## rhombohedral Ti3WRu4 (R-3m), (11-20) face, slab thickness = 4.3 Å
r²SCAN results
WF: 4.4 eV

## tetragonal CsTl2NbTe4 (I-42m), (001) face, slab thickness = 18.0 Å
PET-OMAD-S (machine-learned potential) results
surface energy σ: 0.1 J/m^2

## Ga, (010) film, about 12 Å thick, with In for the outermost Ga
vdW-DF-cx results
WF: 3.8 eV

## tetragonal ScNiCu (I4mm)
HSE results
computed band gap: 0.0 eV

## monoclinic Ti4NbNi3Ge4 (Pm), Au-for-Ni substitution (AuNi) (3-fold site), 1-in-6 replacement
HSE results
substitutional energy: 0.7 eV

## trigonal CoCu3Al6 (P3m1), Si-for-Al substitution (SiAl) (site 6 of 6), 1-in-18 replacement
SevenNet-0 (machine-learned potential) results
substitutional energy: 0.5 eV

## tetragonal Hf2Pt9Bi (P4/mmm), neutral Hf-on-Pt antisite defect (HfPt) (site 3 of 4), 24-atom host supercell, chemical potentials taken from the elemental phases
HSE results
remark: doubtful: it includes the strain energy of another functional's geometry
E_f: 1.2 eV

## hexagonal Zr2MoB6 (P6/mmm)
r²SCAN results
density of states within about 0.4 eV of the Fermi energy: 0.330 states/eV per atom

## tetragonal V5Ru2Fe (I4/mmm)
GGA-PBEsol results
ΔEf: -0.3 eV atom⁻¹

## orthorhombic SrN6 (Fddd), (010) face, slab thickness = 8.6 Å
HSE results
computed band gap: 4.8 eV

## monoclinic AlGa3Te3Se (Cm)
rev-vdW-DF2 results
a: 6.960 Å
b-axis length: 4.026 Å
cell parameter along the c axis: 16.74 Å
crystal density: 4.943 g/cm3
mean nearest-neighbour distance: 2.553 Å
average distance from Al to its 4 nearest neighbors: 2.529 Å

## hexagonal Zr3PtPd2Al3 (P-62m)
PET-OMat-S (machine-learned potential) results
remark: doubtful: it relaxed to a cell whose proportions differ from the given one's by over 8%
ΔEf: -0.9 eV atom⁻¹

## monoclinic SrLa2Al2Ge4 (Cm)
vdW-DF-cx results
remark: doubtful: it includes the strain energy of another functional's geometry
ΔEf: -0.7 eV atom⁻¹

## monoclinic Ir3Se2Te4 (C2/m)
MS1 results
remark: doubtful: it includes the strain energy of another functional's geometry
ΔEf: -0.3 eV atom⁻¹

## triclinic CsNiAs (P-1)
PBEsol+DMFT results
maximum dynamically screened moment of a d shell in the paramagnetic state: 0.133 μ_B
max. d-shell μ_inst: 1.016 μ_B
quasiparticle mass enhancement: 1.330

## orthorhombic ordered MnP0.5As0.5 (Pmn21), (010) face, slab thickness = 10.6 Å
LDA results
magnetization M: 1.0 μB per atom

## ScZrBi, (001)-oriented film, slab thickness of about 8 Å, indexed in the ordered cell, Sc atoms nearest the surface replaced with Lu
HSE12s results
computed band gap: 0.0 eV

## orthorhombic TaRh2 (Cmmm)
PET-OMAD-S (machine-learned potential) results
V/N: 15 A^3/atom

## hexagonal ScPtSn (P63mc)
HSE12 results
density of states within about 0.2 eV of the Fermi energy: 0.519 states/eV per atom

## monoclinic TaNi5 (C2/m), (100) face, slab thickness = 3.8 Å
r²SCAN results
surface energy σ: 2.7 J/m^2

## tetragonal MgLaRhSi2 (I-4m2), (100) face, slab thickness = 8.2 Å
HSE results
WF: 3.4 eV

## Ti5Si (R32), (10-10) surface, 5.7 Å film
BEEF-vdW results
remark: doubtful: it includes the strain energy of another functional's geometry
surface energy σ: 2.1 J/m^2

## monoclinic Mg2ZrO4 (C2/m), neutral missing Zr atom (VZr), 42-atom host supercell, chemical potentials taken from the elemental phases
MACE-MPA-0 (machine-learned potential) results
E_f: 14.4 eV

## trigonal HfNbPtS6 (P3m1), neutral Li at an interstitial site (Li_i), periodic cell with 36 atoms
LDA results
density of states within about 0.4 eV of the Fermi energy: 0.283 states/eV per atom